DFT results

Calculations on gaseous As(NMe2)2⁻ (singlet, anion of: bis(dimethylamido)arsenic) with ωB97X-D3(BJ) yield a distance from the arsenic centre to a ligand nitrogen atom of 1.908 Å and an angle between two As–N bonds of 103 deg.